Computed values

1. orthorhombic perovskite SrHfO$_3$ [#62]: DFT (r2SCAN) high-frequency dielectric constant 4.08, lowest optical phonon frequency at Γ 88 cm-1, highest Γ-point phonon frequency including LO–TO splitting 814 cm-1, average frequency ω$_{avg}$ of the polar lattice vibrations 169 cm-1, smallest principal static dielectric constant 27.0